compound	space group	theory	elastic Debye temperature [K]
ordered In₀.₂₅Ga₀.₇₅As₀.₇₅Sb₀.₂₅	No. 6	GGA-PBEsol	272.5
CsY2TlTe4	P-6m2	LDA	186.2